Calculated properties

La2Ni2O5 (C2/c); r2SCAN+U; rms vibrational amplitude of lanthanum along a single axis at T = 0 K 0.034 Å; rms vibrational amplitude of nickel along a single axis at T = 0 K 0.038 Å; rms vibrational amplitude of oxygen along a single axis at T = 0 K 0.060 Å
tetragonal Na3PS4; r²SCAN; rms vibrational amplitude of sodium along a single axis at T = 0 K 0.082 Å; rms vibrational amplitude of phosphorus along a single axis at T = 0 K 0.050 Å; rms vibrational amplitude of sulfur along a single axis at T = 0 K 0.060 Å
CsIO3 (Pmn21); r²SCAN; rms vibrational amplitude of cesium along a single axis at T = 0 K 0.047 Å; rms vibrational amplitude of iodine along a single axis at T = 0 K 0.039 Å; rms vibrational amplitude of oxygen along a single axis at T = 0 K 0.074 Å
CrPSe3S (C2/m); r2SCAN+rVV10; rms vibrational amplitude of chromium along a single axis at T = 0 K 0.044 Å; rms vibrational amplitude of phosphorus along a single axis at T = 0 K 0.047 Å; rms vibrational amplitude of selenium along a single axis at T = 0 K 0.045 Å; rms vibrational amplitude of sulfur along a single axis at T = 0 K 0.051 Å